Within DFT (r2SCAN), Pt-site Fe (Fe_Pt) in orthorhombic MnCo₃PtNi₃ [Pmm2, #25] (1 out of 4) is found to have a substitution energy of 0.04 eV.